r²SCAN with HSE06 band edges predicts that La3Au on amorphous ZrO2 (remark: a learned potential made the glass; doubtful) has a p-SBH of 4.35 eV.
r²SCAN+rVV10 with HSE06 band edges gives Ba4As2O(001) [I4/mmm] covered by BaTe(100) [Fm-3m], lattice match 2 a band offset VBM(BaTe) − VBM(Ba4As2O) of -0.885 eV and a band offset CBM(BaTe) − CBM(Ba4As2O) of 0.0258 eV.
r²SCAN+rVV10 with HSE06 band edges gives CaO(100) [Fm-3m] covered by NbN(100) [Fm-3m] (remark: this method failed a lab check: a barrier's change between two metals on one substrate) an n-SBH of 1.78 eV and a p-SBH of 3.53 eV.
a dielectric-dependent hybrid + SOC gives a LaInO3/SrZr0.75Ti0.25O3 heterostructure on a (001) LaInO3 substrate a band offset VBM(LaInO3) − VBM(SrZr0.75Ti0.25O3) of 0.395 eV, a calculated bandgap of LaInO3 of 4.78 eV and a calculated bandgap of SrZr0.75Ti0.25O3 of 4.62 eV.